Simulation summary

Ba2Cu2Cm2Ti2O11 (P4/mmm, no. 123)
functional: r2SCAN+U
hull distance: 11 meV per atom
crystallographic density D_x: 8.03 g/cm^3
total moment μ_tot: 0.00 μB per formula unit
formation energy with SOC: -2.892 eV/atom

Cl6 K1 Mo1 (Cm, no. 8)
functional: r2SCAN+U+rVV10
hull distance: 30 meV per atom
crystallographic density D_x: 2.57 g/cm^3